First-principles data

crystal	symmetry	system	theory	remark	result	measured
SrMg2Cu2Sn2	R-3m	Ag substituting for Mg, 1 in 8	LDA	-	density of states within about 0.4 eV of the Fermi level 0.234 states/eV per atom	-
MoPt3Cu2	P4/mmm	(110) surface, 11.7 Å film	r²SCAN	-	mean distance to the nearest neighbour 2.622 Å; distance between the film's outermost nuclei 9.733 Å; shortest distance between two atoms 2.580 Å	-
SrCF (0 1 0)	C2/m, no. 12	6.1-Å-thick slab	r2SCAN+rVV10	-	ionization energy 4.53 eV	-
Bi₂Se₃	Cm, no. 8	-	r2SCAN+D3(BJ)	-	lattice constant a 7.142 Å; lattice constant b 4.130 Å; lattice constant c 10.22 Å; density 7.423 g/cm³; mean distance to the nearest neighbour 2.894 Å; mean distance from Se to its 3 nearest neighbours 2.929 Å	Bi2Se3 (paraguanajuatite, R-3m): density 7.68 g/cm³ (single crystal)
Ir2Ni	I4/mmm	(110) surface, 9.5 Å film	SevenNet-l3i5 (machine-learned potential)	-	surface energy 2.35 J/m2	-
Mg₂Pt₄AlSi₃	P4̄m2, no. 115	neutral Pt vacancy (site 1 of 3), pure-element reservoirs, 40-atom supercell	r2SCAN+SOC	doubtful: it includes the strain energy of another functional's geometry	formation energy 1.77 eV	-
Ta₃S₄	P6₃/m, no. 176	-	rMS-RPBEl	-	density of states within about 0.4 eV of the Fermi level 0.384 states/eV per atom	-
TaNb₂VN₄	P6̄m2, no. 187	W replacing vanadium, 1 of 4 replaced	r2SCAN+rVV10	-	substitution energy 1.33 eV	-
ZrCoC	P-62m	neutral C interstitial, 27-atom cell	HSE06	-	density of states within about 0.4 eV of the Fermi level 0.194 states/eV per atom; spin polarisation near the Fermi level 51.14 %; net spin moment of the cell 10.23 μB; largest spin moment on one atom 1.540 μB	-
Cu3Ge	I4/mmm	(100) surface, 14.7 Å film	r2SCAN+SOC	doubtful	density of states within about 0.2 eV of the Fermi level 0.356 states/eV per atom	-
SrMg₃Ag₂	P6/mmm, no. 191	neutral H in an interstitial position, supercell size: 36 atoms	HSE06	-	density of states within about 0.4 eV of the Fermi level 0.417 states/eV per atom	-
Ba₂SrB₂O₆	R3̄m, no. 166	La replacing Sr, 1 of 4 replaced	HSE06	-	calculated widest gap near the Fermi level 4.792 eV; calculated gap between filled and empty levels 0.000 eV	-
MgZnGeO₄	Cm, no. 8	-	WC	doubtful	hole mass (harmonic mean over directions) 2.401 m_e	-
CaMg₂Pt₉	R3̄m, no. 166	-	GGA-PBEsol	doubtful: it relaxed to a cell whose proportions differ from the given one's by over 8%	density of states within about 0.4 eV of the Fermi level 0.623 states/eV per atom	-
AlAsO₄ (1 0 0)	Cmmm, no. 65	6.0-Å-thick slab	vdW-DF3-opt1	-	surface energy 2.07 J/m2	-
Pd₅Te (0 1 0)	C2/m, no. 12	7.9-Å-thick slab	HSEsol	-	work function 4.58 eV	-
TaMo₃Se₈	Pm, no. 6	2D slab, 2 monolayers	r2SCAN-L	-	work function 5.36 eV	-
BiSbTe	Pnma	neutral Bi vacancy, 24-atom cell, from the pure elements	mBEEF	doubtful: it includes the strain energy of another functional's geometry	formation energy 0.97 eV	-
YZrZn₂ (1 1 0)	Fm3̄m, no. 225	4.8-Å-thick slab	HSE06	doubtful: the average over energy may be far from the value at the Fermi level itself, and can even change the other way	density of states within about 0.2 eV of the Fermi level 0.687 states/eV per atom	-
SnSi11	P31m	neutral Si vacancy (site 2 of 5), 36-atom cell	r²SCAN	doubtful	net spin moment of the cell 0.250 μB; largest spin moment on one atom 0.030 μB	-
Ti₂NiPd	Cmmm, no. 65	-	GGA-PBEsol	-	bulk modulus 174 GPa	-
CsVSe₃	C222₁, no. 20	-	r²SCAN	-	lattice constant a 7.651 Å; lattice constant b 13.31 Å; lattice constant c 5.750 Å	-
VMo₂ (0 1 0)	P2₁/m, no. 11	10.9-Å-thick slab	rMS-RPBEl	-	work function 4.42 eV	-
K₂NaIrH₆	Fm3̄m, no. 225	-	MVS	-	mean electron effective mass 0.53 m_e	-
GaSiO₃	P3̄1m, no. 162	-	GGA-PBEsol	-	volume 11.5 Å³/atom	-
Fe3RhCo2	P4/mmm	(110) surface, 8.1 Å film	PET-OMat-S (machine-learned potential)	-	surface energy 2.15 J/m2	-
TiCr₂	Fd3̄m, no. 227	Cu replacing Cr, 1 of 16 replaced	HSE06	-	substitution energy 0.41 eV	-
Ir (0001)	P6₃/mmc, no. 194	11.1-Å-thick slab	HSE06	-	work function 5.76 eV	Ir (fcc, Fm-3m): work function 5.3 eV (polycrystal)
In₄Bi₃Sb	I4mm, no. 107	-	HSE06	doubtful: it includes the strain energy of another functional's geometry	formation energy -0.01 eV/atom	-
AlGaN2	P3m1	(11-20) surface, 4.7 Å film	r²SCAN	-	ionization energy 5.62 eV	-
Zr₅Cu₂In	I4/mmm, no. 139	-	PET-MAD-S 1.6 (machine-learned potential)	-	volume 19.6 Å³/atom	-
Hf₄CN₃	P4/mmm, no. 123	neutral N vacancy (site 1 of 2), pure-element reservoirs, 32-atom supercell	SevenNet-l3i5 (machine-learned potential)	-	formation energy 3.45 eV	-